{"compound": "orthorhombic ZnMnTiS4", "space_group": "Imma", "method": "hybrid DFT (HSE06)", "calculated band gap [eV]": 0.00}
{"compound": "monoclinic Fr2Rb3H5", "space_group": "C2/m", "method": "r2SCAN+rVV10", "volume [Å³ per atom]": 29.2}
{"compound": "orthorhombic AgAuAl", "space_group": "Cmcm", "method": "DFT (r2SCAN)", "states at the Fermi level [per eV per atom]": 0.23}
{"compound": "Ca6Tl5Sn", "space_group": "Cmmm", "method": "DFT (r2SCAN)", "width of hyperbolic range [eV]": 0.00, "mean interband ε2 from 800 to 2500 nm": 25}